Computed values

r2SCAN gives S replacing Al at the Σ9 (221) symmetric tilt boundary about [1-10] in CsCl-type RuAl (optimal segregation site, A = 0.80 nm² per solute atom) a shortest S-Ru distance from the solute of 2.20 Å, a shortest S-Al distance from the solute of 2.82 Å, a Bader charge of the S solute of -0.74 e and a Voronoi volume of the S solute of 12.0 Å³.
r2SCAN predicts that S substituting for Al at the coincidence interface of RuAl(110) with N-terminated TiN(111) (most stable site, solute coverage 1 atom per 1.64 nm², 13:21 coincidence cell, 11.3° rotation, TiN strained 1.7% and -1.2%) (remark: an idealized interface, with no sites tried inside the TiN) has a shortest S-Ru distance from the solute of 2.22 Å, a shortest S-Al distance from the solute of 2.66 Å, a shortest S-N distance from the solute of 2.70 Å, a Bader charge of the S solute of -0.53 e, a Hirshfeld magnetic moment of the S solute of 0.00 μB and a Voronoi volume of the S solute of 12.1 Å³.